3C-SiC (F-43m) with Zn on 3.12% of the C sites (1.5×10²¹ cm⁻³), periodic array of neutral dopants, at the undoped r2SCAN lattice, no spin-orbit coupling / LAK on r2SCAN geometries (remark: not checked against measurements; the valence band edge is ill-defined) / computed mean energy of the lowest minority-spin Zn p level in the gap (above the valence band edge) 1.92 eV / computed bottom of the lowest minority-spin Zn p level in the gap (above the valence band edge) 1.67 eV / computed top of the lowest minority-spin Zn p level in the gap (above the valence band edge) 2.24 eV / filling of the lowest minority-spin Zn p level in the gap 50 % / share on Zn of the lowest minority-spin Zn p level in the gap 28 %